Calculations on the hydrogen interstitial (H_i) in the vicinity of the Si(001)–SiO$_{2}$ interface (structural model 2) (3.9 Å from interface 1 in a-SiO$_{2}$, bonded to 1 H for q = +1 and to 1 H for q = -1) with HISS (remark: one site in one model; its rebonding leaves an atom further out short of a bond; the defect moves or rebonds away from this site; the same calculation in HSE06 missed its lab check) yield a thermodynamic transition level ε(+1/0) relative to the Si valence band maximum of 0.35 eV and a thermodynamic transition level ε(0/-1) relative to the Si valence band maximum of 1.21 eV.

With HSE06, we obtain for interstitial H near the interfaces of the Si(110)/SiO$_{2}$/HfO$_{2}$ stack (Δz = 6.5 Å into Si from interface 1 (top (110) face, Si against SiO$_{2}$), 2 Si bonded in the +1 state, 1 Si in the -1 state) (remark: one site in one model; a metastable level; this method missed its lab check) a thermodynamic transition level ε(0/-1) relative to the Si valence band maximum of 0.58 eV, a trap depth below the Si conduction band, 0/-1 transition of 0.54 eV, an E$_{t}$ − E$_{v}$ (0/-1), a-SiO$_{2}$ of 4.14 eV, a thermodynamic transition level (0/-1), energy below the conduction band minimum of amorphous SiO$_{2}$ of 3.34 eV, an E$_{t}$ − E$_{v}$ (0/-1), a-HfO$_{2}$ of 3.45 eV and a thermodynamic transition level (0/-1), energy below the conduction band minimum of amorphous HfO$_{2}$ of 2.10 eV.

Calculations on an O vacancy near the interface of Si4O5N2 on Si(001) (4.8 Å into the amorphous Si4O5N2 from interface 2, at a site bonded to 2 Si) with r²SCAN (remark: one site in one model; one charge is only metastable; the carrier is trapped on other atoms nearby; its rebonding leaves an atom further out short of a bond; the same calculation in HSE06 missed its lab check) yield a thermodynamic transition level ε(+1/0) relative to the Si valence band maximum of -0.88 eV.